PBEsol ΔSCF on r²SCAN+rVV10 geometries run on hydroxylated monoclinic HfO2 (001) facet with 7.6 μ-OH groups per nm², F atom (bonded to B, and to Hf of the surface) of intact adsorbed BF3, θ = 0.95 nm⁻² (remark: not checked against measurements) finished: E_B(F 1s) − E_B(F 1s, F bonded to B in BF3 gas) = -3.50 eV